Computed values

tetragonal Mo2O5 (molybdenum pentoxide) (I-4, #82) was studied in DFT (r2SCAN), where its formation energy per atom equals -2.1 eV per atom. Within DFT (r2SCAN), monoclinic Al14Ca11O32 (C2, #5) is found to have a magnetization M of 0.0 μB per atom. cubic AlIn7Sb8 (F-43m, #216) was studied in HSE06 with spin-orbit coupling where it matters, at 300 K, where its m*_DOS,h (HSE06) equals 0.53 m_0. monoclinic Ag2Se3SnTeZn (Cm, #8) was studied in hybrid DFT (HSE06), where its calculated Eg equals 0.5 eV. Within DFT (r2SCAN), tetragonal Al4Fe5Ga (P4/mmm, #123) (NM calculation) is found to have a theoretical density of 6.59 g/cm^3, an atomization energy per atom of 4.06 eV per atom and a DOS(EF) of 1.40 per eV per atom. tetragonal GeIn2S (I-42d, #122) was studied in DFT (r2SCAN), where its formation energy per atom equals -0.3 eV per atom. tetragonal Ge2LuZn (P4/mmm, #123) was studied in DFT (r2SCAN), where its bulk modulus B equals 83 GPa. Within RPBE, cubic Laves phase Cu2Mg is found to have a DFT-RPBE adsorption energy E_ads of H of -0.28 eV. Within DFT (r2SCAN), tetragonal O4PtSn (I41md, #109) is found to have an electronic dielectric permittivity εel (r2SCAN meta-GGA) of 6.49. the orthorhombic Ca5In2Sb6(110) surface (Pbam, #55) was studied in HSE06, as a correction to r²SCAN+rVV10 (remark: about 1.0 eV more on a face of like energy), where its HSE06 ionisation potential (IP) equals 3.52 eV and its depth of the HSE06 conduction band minimum below the vacuum level equals 2.94 eV. triclinic O12Sc4Ti3 (P-1, #2) was studied in DFT (r2SCAN), where its formation energy per atom equals -3.6 eV per atom. orthorhombic Cu8Ho8IrPb7 (Fmm2, #42) (NM calculation) was studied in DFT (r2SCAN), where its V/N equals 22 A^3/atom. orthorhombic Br2O2Pb3 (Pnma, #62) was studied in hybrid DFT (HSE06), where its calculated Eg equals 3.3 eV. Tb4Co2C3 (P2/m) was studied in DFT (r2SCAN), where its shear modulus equals 46 GPa and its Young's modulus of elasticity equals 119 GPa. Within DFT (r2SCAN), the monoclinic Au2In3La(100) surface (C2/m, #12) is found to have a work function φ of 4.0 eV. orthorhombic Nb13Sn3 (Pmmm, #47) (NM calculation) was studied in DFT (r2SCAN), where its theoretical density equals 8.74 g/cm^3, its atomization energy per atom equals 6.00 eV per atom and its DOS(EF) equals 0.954 per eV per atom. Within DFT (r2SCAN), the rhombohedral FeO6Sr4(12-32) surface (R-3c, #167) is found to have a surface energy per unit area of 0.8 J/m^2. Within r²SCAN, against HSE06's band edges, Ag on Ca's site in calcium-ferrite-type CaGa2O4 (Pnma) is found to have a donor level below the CBM of 3.56 eV, an EA − EV of 1.84 eV and a deepest defect level measured from the nearest band edge of 1.84 eV. Sr16MgCo7Nb8O48 (R-3) was studied in r²SCAN+U, where its theoretical density equals 5.85 g/cm^3 and its formation energy ΔEcp relative to the most competing phases equals 5 meV atom⁻¹. Within r²SCAN, harmonic, monoclinic BiNb3O9 (P21/m, #11) is found to have a r2SCAN frequency of the lowest optical mode at Γ (negative values denote imaginary frequencies) of -220 cm⁻¹, a highest zone-centre mode frequency from r²SCAN, neglecting LO–TO splitting of 925 cm⁻¹, an ω_min at cell-doubling q-points (r2SCAN, negative if imaginary) of -216 cm⁻¹, a softest unstable phonon frequency calculated with the r2SCAN functional (negative, or 0 if there is none) of -220 cm⁻¹ and a highest frequency in the r²SCAN phonon dispersion of 936 cm⁻¹. tetragonal HfN5Y4 (I4, #79) was studied in DFT (r2SCAN), where its elongation of the Wulff shape equals 1, its ECS flatness equals 1.045, its weighted surface energy of the Wulff shape equals 1.21 J/m^2, its E_form (5 nm NP) equals -1.811 eV per atom and its sphericity of the Wulff shape equals 0.81. C2H6P2S6 (P21/c) was studied in r²SCAN+rVV10, where its formation energy per atom equals -0.2 eV per atom. Within r²SCAN+rVV10, a neutral Sb vacancy (V_Sb) in rhombohedral Sb2Se2Te (R3m, #160) is found to have a M_tot(with vacancy) − M_tot(pristine) of 0.00 μ_B. Within r²SCAN+rVV10, SmCrB4 (Pbam) (remark: 4f moments left out) is found to have a maximum atomic magnetic moment μ_max of 1.75 μ_B, a magnetization of 0.00 T, an abs(P(EF)) of 0.00 % and an energy gain of the FM state over the most stable alternative spin configuration of -241 meV per magnetic atom.